According to BEEF-vdW, a substitutional Pd impurity at the Ag site in tetragonal intermetallic MgAgSn (I4/mmm) (substitution level 1/10) has a density of states within about 0.4 eV of the Fermi level of 0.372 states/eV per atom.

According to GGA-PBEsol, the (010) face of monoclinic TaNbO5 (tantalum niobium oxide) (P2_1/m) (thickness t = 9.6 Å) has an ionization potential of 6.19 eV.

According to PET-OMAD-S (machine-learned potential), the (110) face of tetragonal intermetallic CaZr4Zn5 (P4/mmm) (thickness t = 9.5 Å) has a surface energy of 1.42 J/m2.

According to r²SCAN, tetragonal Cl2FRb (P4/mmm) has a formation energy of -1.54 eV/atom.

At the HSE level, rhombohedral C3Cr2NTi2 (R-3m) (remark: doubtful: it includes the strain energy of another functional's geometry) shows a formation energy of -0.35 eV/atom.

According to r²SCAN, a substitutional P impurity at the Te site (site 1 of 2) in triclinic As2Sc6SeTe3 (P-1) (substitution level 1/9) has a density of states within about 0.4 eV of the Fermi level of 0.480 states/eV per atom.

According to GGA-PBEsol, monoclinic Ba2Hf2ZrO8 (barium hafnium zirconium oxide) (C2/m) has a volume of 16.1 Å³/atom.

At the r²SCAN level, AgGe2AsP2 (Cc) shows a mean distance from P to its 4 nearest neighbours of 2.398 Å and a mean distance from As to its 4 nearest neighbours of 2.471 Å.

At the r²SCAN level, rhombohedral intermetallic MgYCo3Cu (R3m) shows a volume of 14.6 Å³/atom.

According to DFT-LDA, a sheet of Hf3PtS4Te4 (P2/m) (1 layer) (remark: doubtful) has a work function of 5.13 eV.

At the r²SCAN level, the (010) face of orthorhombic TaNbMnB4 (tantalum niobium manganese boride) (Imm2) (thickness t = 8.0 Å) shows a magnetic moment of 0.42 μB/atom.

According to r2SCAN+D3(BJ)-ATM, a substitutional Bi impurity at the Si site (site 1 of 2) in orthorhombic O2Si (Ibam) (substitution level 1/12) has a calculated widest gap near the Fermi level of 4.125 eV and a calculated gap between filled and empty levels of 0.979 eV. In experiments on undoped O2Si (quartz, P3121), the band gap is 9.0 eV (approximate).

According to r2SCAN+SOC, the (010) face of orthorhombic SrSn2Te3 (strontium tin telluride) (Immm) (thickness t = 9.6 Å) (remark: doubtful: it includes the strain energy of another functional's geometry) has a surface energy of 0.28 J/m2.

According to PBEsol+DMFT, the (100) face of tetragonal intermetallic MnCo4Ni4 (I4/mmm) (thickness t = 3.7 Å) has a calculated band gap of 0.00 eV.

According to HSE, tetragonal AsP3Sb4Sc8 (I4/mmm) has a calculated band gap of 0.00 eV.

At the PBEsol+DMFT level, Ti substituting for Hf in cotunnite HfO2 (Pnma) (1 in 16) shows a largest lasting moment of a d shell in the paramagnet of 0.012 μB and a largest instantaneous moment of a d shell of 1.160 μB.

According to HSE, the (100) surface of Zr2PdGe2 (P4/mbm) (13.2 Å film) (remark: doubtful: it includes the strain energy of another functional's geometry) has a surface energy of 1.92 J/m2.

At the BLYP level, the (100) face of monoclinic intermetallic Ir2Co (C2/m) (thickness t = 4.7 Å) (remark: doubtful) shows a work function of 4.62 eV.

At the HSE level, a substitutional Si impurity at the Al site (site 2 of 2) in tetragonal Sc5Al3N8 (scandium aluminum nitride) (P4mm) (16.7% Si-doped) shows a calculated widest gap near the Fermi level of 1.357 eV and a calculated gap between filled and empty levels of 0.000 eV.

According to PET-MAD-S 1.6 (machine-learned potential), a neutral Ga-on-Au antisite in LaAuGa2 (R-3m) (32-atom cell, from the pure elements) has a formation energy of 0.53 eV.

According to HSE06+D3(BJ), a substitutional Se impurity at the Te site (site 2 of 4) in trigonal S4Te4VW3 (P3m1) (substitution level 1/16) has a density of states within about 0.4 eV of the Fermi level of 0.071 states/eV per atom, a spin polarisation near the Fermi level of -34.24 %, a net spin moment of the cell of 3.906 μB and a largest spin moment on one atom of 1.216 μB.

At the r2SCAN+D3(BJ)-ATM level, a substitutional Se impurity at the I site in monoclinic AlH6IO4 (C2/c) (substitution level 1/4) (remark: doubtful: it includes the strain energy of another functional's geometry) shows a substitution energy of 2.46 eV.

At the GGA-PBEsol level, a substitutional Ga impurity at the Zn site in monoclinic Cu2ZnSnO4 (copper zinc tin oxide) (C2/m) (substitution level 1/4) shows a calculated gap between filled and empty levels of 0.000 eV.

At the GGA-PBEsol level, Ba2CaB2Se2S4 (P-1) shows a volume of 24.3 Å³/atom.